When h-BN (P63/mmc) (+1.5% uniaxial strain along [1-100]) is calculated with r2SCAN+rVV10, the strain energy is 5.203 meV/atom and the axial stress under uniaxial loading (tensile positive) is 12.90 GPa. We ran GGA-PBEsol on CuCo₂O₂S₂ (Imma) (uniaxial [001] strain of -0.5%) and found that its strain energy is 0.106 meV/atom and its axial stress under uniaxial loading (tensile positive) is -0.518 GPa. When In₆WO₁₂ (R3̄) (+2% strain along [112̄0], no Poisson relaxation) is calculated with GGA-PBEsol, the strain energy is 2.976 meV/atom and the axial stress under uniaxial loading (tensile positive) is 4.551 GPa. We ran GGA-PBE on Pb2SiGe3 (P3m1) (+1% biaxial strain in the (0001) plane) (remark: doubtful) and found that its strain energy is 1.497 meV/atom. We ran r²SCAN on Pb2TiSnO6 (I4mm) (+1.6% biaxial strain in the (001) plane) and found that its strain energy is 5.185 meV/atom and its mean in-plane stress σ∥ (positive = tensile) is 4.191 GPa. We ran r²SCAN on SnSi₁₁ (P4̄m2) (+3% (001) biaxial strain, out-of-plane dimension fixed) and found that its strain energy is 23.85 meV/atom and its mean in-plane stress σ∥ (positive = tensile) is 5.643 GPa. When Tl₂TeCl₆ (Fm3̄m) ((001) in-plane biaxial strain of -0.75%) is calculated with SevenNet-0 (machine-learned potential), the strain energy is 0.158 meV/atom and the mean in-plane stress σ∥ (positive = tensile) is -0.111 GPa. We ran GGA-PBE on Pt₄Ni₂CuAgAl₈ (Imm2) ((001) in-plane biaxial strain of +2%) (remark: doubtful) and found that its strain energy is 4.154 meV/atom.